Calculated properties

[DFT-HSE06] zinc-blende InP (F-43m), Sn on In's site next to a vacancy of P, charge +1, spin 1/2, about Cs symmetry, nucleus: In with 4 P at 2.55 to 2.57 Å, 7.27 Å from the atom with the most spin, mean of 2 alike (remark: this charge is never the stable one; the isotropic part lacks core polarization): isotropic part of the ¹¹⁵In hyperfine interaction = 83.6 MHz, anisotropic ¹¹⁵In hyperfine interaction constant b (A∥ = a + 2b) = 4.64 MHz
[DFT-HSE06] bixbyite In2O3 (Ia-3), Hf on In's site next to a vacancy of In, charge -1, spin 1/2, on the In site with 6 O at a mean 2.18 Å and the In site with 6 O at a mean 2.19 Å, about C1 symmetry, nucleus: In with 6 O at 2.06 to 2.30 Å, 2.3 Å from the atom with the most spin (remark: this charge is never the stable one; the isotropic part lacks core polarization): isotropic part of the ¹¹⁵In hyperfine interaction = -141 MHz, anisotropic ¹¹⁵In hyperfine interaction constant b (A∥ = a + 2b) = -1.87 MHz
[DD-PBE0 on HSE06 geometries] wurtzite GaN (P6_3mc), complex of an In dopant on a Ga site and a Ca dopant on a Ga site, charge 0, spin 1/2, about C1 symmetry, nucleus: In with 4 N at 2.07 to 2.12 Å, part of the defect, 4.89 Å from the atom with the most spin (remark: the isotropic part lacks core polarization): isotropic part of the ¹¹⁵In hyperfine interaction = -2.21 MHz, anisotropic ¹¹⁵In hyperfine interaction constant b (A∥ = a + 2b) = 0.13 MHz
[DD-PBE0 on HSE06 geometries] InGaZnO4 (P2/m), W on In's site next to Zn on Ga's site, Ga and Zn ordered in rows, charge 0, spin 1, on the In site with 6 O at a mean 2.19 Å, about Cs symmetry, nucleus: In with 6 O at 2.14 to 2.24 Å, 3.34 Å from the atom with the most spin, mean of 2 alike (remark: sensitive to the k-mesh; the isotropic part lacks core polarization): isotropic part of the ¹¹⁵In hyperfine interaction = 230 MHz, anisotropic ¹¹⁵In hyperfine interaction constant b (A∥ = a + 2b) = 2.55 MHz